First-principles data

wurtzite gallium mononitride (space group P6_3mc), Al-on-Ga substitution paired with a Mg-on-Ga substitution, charge state -1
functional: r2SCAN meta-GGA
mean Bader charge on 2 Ga atoms at 3.5 Å from the defect centre: 1.61 e
mean Bader charge on 3 Ga atoms at 4.2 Å from the defect centre: 1.61 e

zinc-blende GaAs (space group F-43m), Mg on Ga's site next to Si on Ga's site, charge 0
functional: r2SCAN meta-GGA
mean Bader charge on 2 Ga atoms at 5.3 Å from the defect centre: 0.67 e
net atomic charge from Bader analysis for one Ga atom 6.0 Å from the center of the defect: 0.66 e

bare (010) β-Ga2O3, surface Ga atom (bonded to 5 O; 1.7 Å below the adsorbate-free surface's top heavy atom) beside reacted AlCl3 (split into AlCl2 (on Ga and O) and Cl (on Ga)), surface coverage 0.73 nm⁻²
functional: r2SCAN on r2SCAN+rVV10 geometries
remark: the surface is metastable, as it has a lower form; other products may be lower
ground-state Bader charge of Ga: 1.94 e
Bader charge of Ga with the core hole (hole charge included): 2.32 e

zincblende gallium monophosphide (space group F-43m), Cl-on-P substitution, charge state 0
functional: r2SCAN meta-GGA
net atomic charge from Bader analysis for one Ga atom 4.3 Å from the center of the defect: 0.79 e
mean Bader charge on 2 P atoms at 4.6 Å from the defect centre: -0.80 e